Computed values

Within B3LYP-D4/C-PCM with 12 explicit outer waters, the monocation [In(CH₃N₅)(OH)₂(H₂O)₃]⁺ in water solution (octahedral, singlet, ligand bound by 1 ring N, protonated at ring N; ligand, in any protonation state: 5-aminotetrazolate) is found to have a ⟨r(In–N_ring)⟩ of 2.289 Å, a mean In–O(hydroxo) distance of 2.131 Å, a mean In–O(water) bond distance of 2.258 Å, a number of H-bonds donated to outer-shell waters of 10 and a number of hydrogen bonds accepted from outer-sphere water molecules of 5.